Compound; System; Theory; Remark; Result
isolated slab with 8 metal-atom layers built from bulk ferroelectric Pca21 Hf0.5Zr0.5O2 in the (101) orientation; P ∥ c, alternating Hf/Zr planes, 3 H2O(ads)/37 Å² on each face; r2SCAN+rVV10; "not checked against measurements; it may have no barrier to the lower form; sensitive to the arrangement of H; only metastable; the k-mesh can miss a band edge"; electron affinity (from the bulk band edge, polarization's positive face) 0.49 eV
one Sr atom on free-standing monolayer 1H-WS2 with O in place of one S of the upper face; at the transition state for passing through; r2SCAN+rVV10; -; "shortest Sr-W distance 2.75 Å; deformation energy of the sheet 10.78 eV"
the gas-phase protolysis Rh(hfac)(CO)2 + HN(CH3)2 → Rh(N(CH3)2)(CO)2 + Hhfac; Hhfac: hexafluoroacetylacetone (enol), hfac: hexafluoroacetylacetonate; PW6B95-D3(BJ)//ωB97X-D3(BJ); the same calculation in ωB97M-V missed its lab check on transition metals' reaction enthalpies; reaction enthalpy at 298 K 149.3 kJ/mol
dried amorphous SiO2 surface with strained, exposed Si and a free OH density of 1.4 nm⁻²; "Si atom (in C2H8NSi; bonded to 2 H and N, and to O of the surface) of reacted SiH3(NMe2) (split into C2H8NSi (on O) and H (on Si)), adsorbed at an areal density of 0.69/nm²"; HSE06 ΔSCF on r2SCAN+rVV10 geometries; "not checked against measurements; one small patch, and a learned potential made the glass; the surface is metastable, as it has a lower form; other products may be lower"; core-level Si 2p3/2 binding-energy shift (relative to Si bonded to 3 H and N in gaseous SiH3(NMe2)) 0.61 eV
rutile (TiO2); H interstitial neighboring the H interstitial, charge 0, spin 1, about C1 symmetry, nucleus: O with 3 Ti at 1.87 to 2.03 Å, 7.12 Å from the atom with the most spin; r2SCAN on HSE06 geometries; in a test radical the isotropic part was over 25% off the all-electron value; "isotropic ¹⁷O hyperfine coupling a 1.84 MHz; axial ¹⁷O hyperfine coupling b (A∥ = a + 2b) -0.99 MHz"
the reaction Rh(CH2CHCH2)3* → Rh(CH2CHCH2)2* + CH2CHCH2* on Rh(111) precovered with 1.9 CH2CHCH2 per nm²; 1.57 nm² cell; harmonic transition-state theory on optB88-vdW//rev-vdW-DF2; "the same calculation in rev-vdW-DF2 missed its lab check on clean surfaces' barriers; the barrier may be far too high, as the path may not begin at the reactant's lowest pose; any barrier to entering the layer is left out; DFT didn't follow the whole path; may be too fast, as any rise to the separated fragments isn't counted"; log10 of the reaction probability per collision from the gas (300 °C, if the layer doesn't block it) 0.0
N adatom on bare MgO(100); -; HSE06+D3(BJ)//r2SCAN+rVV10; not checked against measurements; adsorption energy from the free atom (negative if bound) -0.986 eV
single rhodium atom on the (100) face of silver; -; PBEsol; the same calculation in r2SCAN+rVV10 missed its lab check on metal adatoms; adsorption energy from the free atom (negative if bound) -4.061 eV